We ran r2SCAN-L on Au2Mo3V3 (R32) (with the lattice vectors of V3Mo3Ni2) and found that its density of states within about 0.2 eV of the Fermi level is 1.248 states/eV per atom.